HfCl$_{4}$ adsorbed on InP(100)-(2×2), ending in P dimers with one H each (coverage 0.72 × 10¹⁴ cm⁻², molecular state) was studied in r2SCAN+rVV10, where its energy cost of deforming the surface to its adsorbed geometry equals 0.20 eV, its ΔE$_{def}$ of the adsorbate equals 1.10 eV, its E$_{int}$ between the deformed adsorbate and surface equals -2.54 eV, its non-local van der Waals contribution to the adsorption energy equals -0.46 eV, its zero-point vibrational energy difference upon adsorption equals 0.01 eV and its highest harmonic vibrational frequency of the adsorbate equals 378 1/cm.
the reaction Mo(acac)3(g) + 9 O2(g) → Mo(s) + 9 CO2(g) + 6 CO(g) + 21/2 H2(g) (acac: acetylacetonate) was studied in ωB97M(2) with measured sublimation enthalpies (remark: the same calculation in ωB97M-V missed its lab check), where its ΔH(298 K) of reaction equals -30.33 eV.
Sc in place of one Si atom in the top plane of the Ni/Si-terminated NiSi(111) surface (axes b < a < c) was studied in BEEF-vdW on rescaled rev-vdW-DF2 geometries (remark: the same calculation in rev-vdW-DF2 missed its lab check on pure metals), where its energy to replace one silicon atom with scandium using the elemental solids as reservoirs equals -0.98 eV and its segregation energy ΔE$_{seg}$ referenced to a like site 4.9 Å beneath the surface (negative values favour this site) equals -0.96 eV.
SiH$_{2}$Cl$_{2}$* → SiHCl$_{2}$* + H* on C49 TiSi$_{2}$(021) (Si-terminated, a < c < b setting) was studied in harmonic transition-state theory on RPBE//rev-vdW-DF2 (remark: no saddle was found on the path), where its log10(k$_{rev}$/s⁻¹) at 300 °C, per site at unit coverages equals 6.1 and its log10 γ at 300 °C, γ = reaction probability per gas-surface collision equals -6.8.
Within ωB97X-D3(BJ), the gas-phase reaction between IrCl3 and atomic H yielding IrCl2 and HCl by abstraction is found to have a bond length r(Ir–Cl) (reactant 1, reacting bond) of 2.18 Å, a Mayer bond order (MBO) of the reactive Ir–Cl bond in the first reactant of 1.14 and a Hirshfeld stockholder charge of the first reactant's iridium atom of 0.28 e.
gaseous AsH2(OtBu) (name: (tert-butoxy)arsine) was studied in CCSD(T)//ωB97X-D3(BJ) (remark: not checked against measurements), where its IE_v equals 9.83 eV.
Within r²SCAN, P$_\text{O}$ in c-In$_{2}$O$_{3}$ (total magnetization (μB): 1 for q = +4, 0 for q = +3) (remark: it has rearranged away from the named sites; one charge is never the lowest (negative U); from an extrapolated curve; such barriers missed their lab check, and real ones can be far lower) is found to have a classical electron capture barrier at charge +4 from the configuration coordinate diagram of 0.07 eV.
Within r2SCAN on r2SCAN+rVV10 geometries, the reaction Si-O + NH3 → Si-NH2 + H-O of one molecule with one Si-O bond in normal-density amorphous SiO$_{2}$ generated by bond switching (local geometry of one site selected for a low transition state: Si–O 1.63 Å, Si–O–Si 133°, 4 O nearest neighbours at the attacked Si, 2 Si at the leaving O) (remark: not checked against measurements; the glass is a bond-switching model; other bonds change too) is found to have an energy of the pre-reaction complex relative to the gas-phase molecule and the bare glass of -0.35 eV.